First-principles data

Compound & Symmetry & Case & Theory & Remark & Result \\
\hline
bare Mo(110) slab & - & reaction NMe3 → C3H8N* + H* (by C-H scission; NMe3 = trimethylamine), 1.12 nm² supercell, gas pressure 10 Pa & transition-state theory on rev-vdW-DF2//r²SCAN+rVV10 & this method missed its lab check on sticking probabilities & Arrhenius activation energy for reaction from the adsorbed state (250 °C) 0.43 eV; log10[k(250 °C)/s⁻¹] for the adsorbed precursor state reacting 8.3; base-10 logarithm of the reverse rate coefficient in s⁻¹ at 250 °C 0.7; log10 of the reactive sticking probability at 250 °C 0.0 \\
gas-phase reaction TaI3 → TaI2 + I & - & - & PBE0-D3(BJ) & not checked against measurements; a ground state's spin is unsure & molar reaction enthalpy at 298 K 317.9 kJ mol⁻¹; entropy of reaction at 298 K and 1 bar 109 J/(mol K) \\
H-covered Si(001)-2×1 & - & reaction SiHSiH3(g) + H* → SiH2(SiH3)* (insertion in a surface bond) at a surface Ge atom next to Ge, 2.36 nm² cell & RPBE//r²SCAN+rVV10 & not checked against measurements; a structure isn't fully relaxed & energy of reaction, from isolated reactants to product -2.43 eV \\
amorphous InGaZnO$_4$ with 6.9 OH groups/nm² & - & surface Ga atom (bonded to 5 O; 4.4 Å below the adsorbate-free surface's top heavy atom) beside reacted H2S (split into SH (on Zn) and H (on O)), adsorption density 0.86 nm⁻² & r²SCAN ΔSCF on r²SCAN+rVV10 geometries & its lab check passed, but had no case like this; one small patch, and a learned potential made the glass; the surface is metastable, as it has a lower form; its calibration, in a metal, may not carry over; other products may be lower & BE(Ga 2p3/2) relative to E$_{vac}$ of the surface prior to adsorption (single-line experimental calibration) 1121.84 eV \\
dried amorphous SiO2, with strained, exposed Si and 1.4 free OH per nm² & - & C atom (bonded to 3 H and Si; one of 3 alike) of intact adsorbed SiHMe3, coverage 0.69 per nm² & r²SCAN ΔSCF on r²SCAN+rVV10 geometries & not checked against measurements; one small patch, and a learned potential made the glass; the surface is metastable, as it has a lower form; at best metastable, as a reacted form is lower & core-level C 1s binding-energy shift (relative to C bonded to 3 H and Si in gaseous SiHMe3) 0.56 eV; initial-state part of the C 1s shift (relative to C bonded to 3 H and Si in gaseous SiHMe3) 1.36 eV; final-state (screening) part of the C 1s shift (relative to C bonded to 3 H and Si in gaseous SiHMe3) -0.80 eV \\
monoclinic hafnium oxide & P2$_1$/c & substitutional Al on the Hf site, charge 0, spin 1/2, about C1 symmetry, nucleus: Hf with 7 O at 2.04 to 2.29 Å, 2.29 Å from the atom with the most spin & DD-PBE0 on HSE06 geometries & a lower, rearranged state exists & integrated spin magnetization in the atom's Voronoi volume -0.011 electrons \\
cubic nickel monoaluminide & Pm$\bar{3}$m & - & RPBE on rescaled r²SCAN geometries & not checked against measurements & bulk ballistic conductance per unit area along [1$\bar{1}$0] at room temperature 0.997 ×10¹⁵ S/m² \\
amorphous In-Ga-Zn-O (In:Ga:Zn = 2:2:1) & - & O atom (bonded to 2 Ga and 1 Zn at 1.79 to 2.02 Å), pristine structure from quench run 7 & HSE06 on r²SCAN geometries & such values missed their lab check; a learned potential made the glass & nuclear quadrupole coupling constant C_Q of ¹⁷O 5.48 MHz \\
amorphous Al$_2$O$_3$ with 7.2 OH/nm² & - & HfCl4 adsorbed on a full inhibitor layer of (dimethylamino)trimethylsilane (bound by SiMe3(NMe2) + H* → SiC3H9* + C2H7N; 2.7 per nm²), slab cell with a surface area of 1.11 nm² & transition-state theory on r²SCAN+rVV10 & not checked against measurements; one patch of a glass that a learned potential made; the slab has a lower form; with estimated vibrations & activation energy of non-dissociative desorption at 250 °C (Arrhenius) 0.77 eV; log10 of the pre-exponential factor for molecular desorption in s⁻¹ at 250 °C 18.6; log10 of the first-order rate constant for molecular desorption in s⁻¹ at 150 °C 9.4; log10 of the first-order rate constant for molecular desorption in s⁻¹ at 250 °C 11.2; log10 of the first-order rate constant for molecular desorption in s⁻¹ at 350 °C 12.4 \\
pseudomorphic Co overlayer on Ir(111) & - & - & r²SCAN+rVV10 & this method missed its lab check on wetting; the reference is hcp Co, though this method puts fcc lower & wetting energy per atom for monolayer 1 (relative to unstrained bulk metal, negative if wetting is favorable) 0.06 eV; energy per atom to add ML 2, referenced to strain-free bulk metal 0.01 eV; energy per atom to add ML 3, referenced to strain-free bulk metal 0.19 eV; Δγ for the first monolayer, bulk-metal reference 0.14 J/m2 \\
clean Si(001)-2×1 with a single C atom immediately beneath the site & - & reaction PH3(g) → PH2* + H* (dissociative adsorption) at the two atoms of one dimer (bare Si and bare Si), lateral cell area of 2.36 nm² & RPBE//r²SCAN+rVV10 & r2SCAN+rVV10 missed its lab check on barriers & apparent barrier referenced to separated reactants 0.02 eV; reverse activation barrier E$_a$(rev) 1.91 eV \\
CO on O-precovered Ir(111) (5.8 O/nm²) & - & lateral cell area: 1.03 nm² & r²SCAN+rVV10//rev-vdW-DF2 & the same calculation in rev-vdW-DF2 missed its lab check on clean surfaces & adsorption energy E$_{ads}$ (negative = bound) -2.36 eV; adsorption energy penalty vs. the clean surface (positive = weaker binding) 0.06 eV \\